LiYS2 (I41/amd), (101) surface, 9.7 Å film | WC | calculated bandgap energy: 2.36 eV